compound & case & theory & remark & passivation reaction energy (negative if exothermic) exchanging atoms with orthorhombic S8 and H2 molecules (Fermi level at mid-gap of 4H-SiC) [eV] & defect passivation reaction energy from H2S evolving 1/2 H2, exothermic negative, E_F at midgap of 4H-SiC [eV] \\
\hline
C dangling bond (backed by three Si) with added SH near the interface of Al2O3 on 4H-SiC(0001) & 1.1 Å inside 4H-SiC from interface 2, Al2O3/4H-SiC on the (000-1) C face & DFT (r2SCAN) & one site in one model; the site was built around H, so may be tight; a lower structure may be missing; the passivant also bonds to other atoms; a nearby site is lower; a lower state of another sort isn't counted; its depth differs with its charge; not checked against measurements & 2.01 & 2.29 \\